First-principles data

## bixbyite In2O3 (Ia-3, No. 206), substitutional Hf impurity at the In site complexed with a substitutional Mg impurity at the In site (HfIn–MgIn), charge +1, spin 1/2, on the In site with 6 O at a mean 2.18 Å and the In site with 6 O at a mean 2.19 Å, about C1 symmetry, nucleus: In with 5 O at 2.09 to 2.19 Å, 2.58 Å from the atom with the most spin
hybrid DFT (HSE06) results
quadrupole coupling eQVzz/h of ¹¹⁵In: 148 MHz
field-gradient asymmetry η: 0.57
net spin on the atom (in its Voronoi cell): -0.005 electrons
net s spin on the atom (in its PAW sphere): -0.009 electrons
net p spin on the atom (in its PAW sphere): -0.008 electrons
net d spin on the atom (in its PAW sphere): 0.007 electrons